Computed values

Q: What does rev-vdW-DF2 give for SnAs2S (Pmn2_1, orthorhombic)?
A: The total magnetic moment per atom is 0.00 μ_B/atom.

Task: estimate the r²SCAN result for AcAu2 (P6/mmm, hexagonal).
Answer: total magnetic moment per atom 0.00 μ_B/atom

Q: What does r²SCAN give for MnFe2As (Fm-3m, cubic)?
A: The total magnetic moment per atom is 0.00 μ_B/atom.

Task: estimate the r2SCAN+rVV10 result for Y2AsO4(N3) (C2, monoclinic).
Answer: total magnetic moment per atom 0.00 μ_B/atom

Q: What does vdW-DF3-opt2 give for KNaAu2Te2 (Ibam, orthorhombic)?
A: The total magnetic moment per atom is 0.00 μ_B/atom.

Q: What does r²SCAN give for ZnGa3TiN5 (C2221)?
A: The total magnetic moment per atom is 0.00 μ_B/atom.

Q: What does r2SCAN+rVV10 give for NbS2I2 (P-1, triclinic)?
A: The total magnetic moment per atom is 0.00 μ_B/atom.

Task: estimate the HSE result for LiBO2 (Pmc2_1, orthorhombic).
Answer: total magnetic moment per atom 0.00 μ_B/atom

Q: What does r2SCAN+rVV10 give for RbCdF3 (Pm-3m, cubic)?
A: The total magnetic moment per atom is 0.00 μ_B/atom.

Task: estimate the GGA-PBE result for Y3CuC4 (Immm, orthorhombic).
Answer: total magnetic moment per atom 0.00 μ_B/atom

Q: What does DFT-LDA give for Zr2BI2 (P-3m1)?
A: The total magnetic moment per atom is 0.00 μ_B/atom.

Q: What does r²SCAN give for BaPtCl6 (R-3, rhombohedral)?
A: The total magnetic moment per atom is 0.00 μ_B/atom.

Task: estimate the GGA-PBEsol result for Zr4C3Se (R-3m, rhombohedral).
Answer: total magnetic moment per atom 0.00 μ_B/atom

Q: What does GGA-PBE give for LuAuSe2 (Pnnm, orthorhombic)?
A: The total magnetic moment per atom is 0.00 μ_B/atom.

Q: What does optB86b-vdW give for YInS2 (R-3m, rhombohedral)?
A: The total magnetic moment per atom is 0.00 μ_B/atom.

Q: What does r2SCAN+rVV10 give for Lu2NiCO2 (Immm, orthorhombic)?
A: The total magnetic moment per atom is 0.00 μ_B/atom.

Task: estimate the r2SCANh result for WOBr3 (C2).
Answer: total magnetic moment per atom 0.00 μ_B/atom

Q: What does vdW-DF3-opt2 give for ilmenite MgTiO3?
A: The total magnetic moment per atom is 0.00 μ_B/atom.

Task: estimate the r²SCAN result for antifluorite Li2S (Fm-3m).
Answer: total magnetic moment per atom 0.00 μ_B/atom

Q: What does r2SCAN+rVV10 give for RbSrAu2Sb2 (P-6m2, hexagonal)?
A: The total magnetic moment per atom is 0.00 μ_B/atom.

Task: estimate the r2SCAN+rVV10 result for HfRuSi (P-62m).
Answer: total magnetic moment per atom 0.00 μ_B/atom

Q: What does r²SCAN give for Cu2HfTe3 (C2/m, monoclinic)?
A: The total magnetic moment per atom is 0.00 μ_B/atom.

Task: estimate the r²SCAN result for Rh2AgSn (Fm-3m, cubic).
Answer: total magnetic moment per atom 0.00 μ_B/atom

Task: estimate the r²SCAN result for TaW (Pm-3m, cubic).
Answer: total magnetic moment per atom 0.00 μ_B/atom